Crystal & Symmetry & Functional & Result \\
\hline
V(SO$_4$)$_2$ & C2/m & r²SCAN+U+rVV10 & volume 12 Å³ per atom \\
V$_4$SiTe$_4$ & Pbam & r²SCAN+rVV10 & formation energy per atom -0.5 eV per atom \\